Simulation summary

## SiO2 on the polar faces of 4H-SiC (model 4), regular C-C bond with added F (charge +1; 0.2 Å into the 4H-SiC from the interface at the Si face (0001) of 4H-SiC; nearest its centre are C at 1.0 Å, C at 1.6 Å and C at 1.9 Å) in a stack
PBEsol on HSE06 geometries results
remark: atoms' shifts narrowly missed their lab check; one small model of the interface; the passivant doesn't stay bonded at the defect; a bond of the stack has broken; the named bond stays whole, and another breaks
defect-induced C 1s BE shift in the initial-state approximation (one atom, 1.0 Å from the defect center): 1.99 eV
defect-induced C 1s BE shift in the initial-state approximation (one atom, 1.6 Å from the defect center): 1.00 eV
defect-induced C 1s BE shift in the initial-state approximation (one atom, 1.9 Å from the defect center): 1.05 eV
defect-induced C 1s BE shift in the initial-state approximation (one atom, 2.2 Å from the defect center): 0.98 eV
defect-induced Si 2p BE shift in the initial-state approximation (one atom, 2.7 Å from the defect center): 0.59 eV
defect-induced Si 2p BE shift in the initial-state approximation (one atom, 2.9 Å from the defect center): 0.58 eV